* trigonal barium silicide: HSE06 electronic DOS in a window of about ±0.2 eV centered on the Fermi energy 0.208 states/eV per atom, ⟨vF⟩ 6.744 10⁵ m/s
* Zr2HgAl in P4/mmm: r2SCAN electronic DOS in a window of about ±0.2 eV centered on the Fermi energy 0.694 states/eV per atom, ⟨vF⟩ 4.229 10⁵ m/s, VRH shear modulus G 45.78 GPa, Hill-averaged Young's modulus 120.5 GPa, elastic stiffness c11 145.4 GPa, elastic stiffness c12 88.52 GPa
* SiCl3 in R-3, +1.5% shear strain between [1-100] and [11-20]: r2SCAN+D3(BJ) (remark: doubtful) me* 1.43 m₀
* Zr5Ru4In in P4/mmm, -1.2% uniaxial strain along [100]: PET-OMAD-S (machine-learned potential) strain energy per atom 1.817 meV atom⁻¹, applied uniaxial stress (σ > 0 for tension) -2.741 GPa
* Ni3In in I4/mmm: HSE06 electronic DOS in a window of about ±0.2 eV centered on the Fermi energy 0.487 states/eV per atom, ⟨vF⟩ 4.802 10⁵ m/s
* cadmium tin diphosphide chalcopyrite, -1.5% biaxial strain in the (001) plane: HSEsol calculated minimum direct band gap 1.198 eV [expt.: unstrained CdSnP2 (chalcopyrite, I-42d): band gap 1.17 eV]
* HfPd2O6 in P-31m: vdW-DF lowest optical phonon frequency at Γ (imaginary shown as negative) 148.2 1/cm
* ordered TiSe0.75Te1.25, freestanding sheet: PBEsol (remark: doubtful) E_vac − EF 5.0 eV
* ZnNi5 in Cmmm: PBEsol ΔHf -0.1 eV/atom
* KRhGeS4 in Imma: PBEsol median optical excitation energy 3.133 eV
* Bi2Si3O9 in P63/m, -2.4% uniaxial strain along [1-100]: HSE06 calculated minimum direct band gap 4.988 eV
* Au3Cd in I4/mmm, -2% uniaxial strain along [110]: r2SCAN mean transverse strain ε_trans 0.823 %